{"formula": "Ba2La2NbAs5", "sg": "P21/m", "xc": "r²SCAN", "density [g/cm³]": 5.39, "energy above competing phases [meV/atom]": 45, "cohesive energy [eV/atom]": 4.64}
{"formula": "Cr3SiP2", "sg": "Pnma", "case": "compare: mixture", "xc": "PBEsol against the same mixture", "energy in PBEsol above the mixture of its competing phases [meV per atom]": 54}